Calculated properties

clean nickel (111) surface, ordered monolayer of the phosphonic acid C12H27O3P (R-PO(OH)2 → RPO3* + H2, R = dodecyl), coverage 4.81 molecules nm⁻², 1 per surface cell | optB88-vdW on rev-vdW-DF2 geometries (remark: not checked against measurements; uncertain by about 0.2 μB) | m_spin(coated FM slab) − m_spin(uncoated FM slab) 0.7 μB per molecule